First-principles data

r2SCAN run on Ba2VS3F2 in Pnma finished: mean onsite force constant of the barium atoms = 91 N/m, mean onsite force constant of the vanadium atoms = 282 N/m, mean onsite force constant of the sulfur atoms = 117 N/m, mean onsite force constant of the fluorine atoms = 56 N/m
r2SCAN run on Mn2As in P4/nmm finished: mean onsite force constant of the manganese atoms = 91 N/m, mean onsite force constant of the arsenic atoms = 129 N/m
r2SCAN+U run on CaV2O4 in Fddd finished: mean onsite force constant of the calcium atoms = 179 N/m, mean onsite force constant of the vanadium atoms = 288 N/m, mean onsite force constant of the oxygen atoms = 197 N/m
r2SCAN run on BaSr3Sn2 in Pmc21 finished: mean onsite force constant of the barium atoms = 41 N/m, mean onsite force constant of the strontium atoms = 50 N/m, mean onsite force constant of the tin atoms = 56 N/m
r2SCAN run on Bi3InO6 in R-3 finished: mean onsite force constant of the bismuth atoms = 202 N/m, mean onsite force constant of the indium atoms = 250 N/m, mean onsite force constant of the oxygen atoms = 129 N/m
r2SCAN run on LiVO2(TeO3) in P212121 finished: mean onsite force constant of the lithium atoms = 49 N/m, mean onsite force constant of the vanadium atoms = 673 N/m, mean onsite force constant of the tellurium atoms = 423 N/m, mean onsite force constant of the oxygen atoms = 238 N/m
r2SCAN run on TlSe-type KInS2 finished: mean onsite force constant of the potassium atoms = 29 N/m, mean onsite force constant of the indium atoms = 162 N/m, mean onsite force constant of the sulfur atoms = 105 N/m
r2SCAN+rVV10 run on antarcticite (CaCl2·6H2O) finished: mean onsite force constant of the calcium atoms = 121 N/m, mean onsite force constant of the oxygen atoms = 568 N/m, mean onsite force constant of the hydrogen atoms = 269 N/m, mean onsite force constant of the chlorine atoms = 46 N/m
r2SCAN+rVV10 run on IrSe2F in R3m finished: mean onsite force constant of the iridium atoms = 332 N/m, mean onsite force constant of the selenium atoms = 242 N/m, mean onsite force constant of the fluorine atoms = 102 N/m
r2SCAN run on Ho2ZnS4 in Pnma finished: mean onsite force constant of the holmium atoms = 131 N/m, mean onsite force constant of the zinc atoms = 106 N/m, mean onsite force constant of the sulfur atoms = 119 N/m
r2SCAN run on Sc5Sb4S in I4/mmm finished: mean onsite force constant of the scandium atoms = 95 N/m, mean onsite force constant of the antimony atoms = 131 N/m, mean onsite force constant of the sulfur atoms = 77 N/m
r2SCAN run on Mg2NF in I41/amd finished: mean onsite force constant of the magnesium atoms = 170 N/m, mean onsite force constant of the nitrogen atoms = 232 N/m, mean onsite force constant of the fluorine atoms = 82 N/m
r2SCAN run on BaTaF7 in P21/m finished: mean onsite force constant of the barium atoms = 96 N/m, mean onsite force constant of the tantalum atoms = 728 N/m, mean onsite force constant of the fluorine atoms = 144 N/m
r2SCAN run on HoCoC2 in Amm2 finished: mean onsite force constant of the holmium atoms = 149 N/m, mean onsite force constant of the cobalt atoms = 250 N/m, mean onsite force constant of the carbon atoms = 353 N/m
r2SCAN run on Sr2PdIrO6 in C2/m finished: mean onsite force constant of the strontium atoms = 111 N/m, mean onsite force constant of the palladium atoms = 320 N/m, mean onsite force constant of the iridium atoms = 671 N/m, mean onsite force constant of the oxygen atoms = 199 N/m
r2SCAN+U run on CoAl2O4 spinel finished: mean onsite force constant of the cobalt atoms = 229 N/m, mean onsite force constant of the aluminum atoms = 326 N/m, mean onsite force constant of the oxygen atoms = 277 N/m
r2SCAN+U run on MgFeGaO4 in Imma finished: mean onsite force constant of the magnesium atoms = 195 N/m, mean onsite force constant of the iron atoms = 267 N/m, mean onsite force constant of the gallium atoms = 269 N/m, mean onsite force constant of the oxygen atoms = 214 N/m
r2SCAN run on Sr2AgF6 in Cmce finished: mean onsite force constant of the silver atoms = 226 N/m, mean onsite force constant of the strontium atoms = 132 N/m, mean onsite force constant of the fluorine atoms = 83 N/m
r2SCAN run on Er2O2(CN2) in P-3m1 finished: mean onsite force constant of the erbium atoms = 262 N/m, mean onsite force constant of the carbon atoms = 875 N/m, mean onsite force constant of the oxygen atoms = 215 N/m, mean onsite force constant of the nitrogen atoms = 494 N/m
r2SCAN run on rhombohedral HoOF finished: mean onsite force constant of the holmium atoms = 249 N/m, mean onsite force constant of the oxygen atoms = 200 N/m, mean onsite force constant of the fluorine atoms = 105 N/m
r2SCAN run on La3Ga3Al2SnO14 in P321 finished: mean onsite force constant of the lanthanum atoms = 171 N/m, mean onsite force constant of the gallium atoms = 361 N/m, mean onsite force constant of the aluminum atoms = 472 N/m, mean onsite force constant of the tin atoms = 458 N/m, mean onsite force constant of the oxygen atoms = 230 N/m
r2SCAN run on Cu3ZnF8 in P1 finished: mean onsite force constant of the copper atoms = 237 N/m, mean onsite force constant of the zinc atoms = 180 N/m, mean onsite force constant of the fluorine atoms = 121 N/m
r2SCAN+rVV10 run on VO(S2O7)(SO4) in P-1 finished: mean onsite force constant of the vanadium atoms = 609 N/m, mean onsite force constant of the sulfur atoms = 993 N/m, mean onsite force constant of the oxygen atoms = 356 N/m
r2SCAN run on KSbB2O6 in Cc finished: mean onsite force constant of the potassium atoms = 39 N/m, mean onsite force constant of the antimony atoms = 615 N/m, mean onsite force constant of the boron atoms = 647 N/m, mean onsite force constant of the oxygen atoms = 361 N/m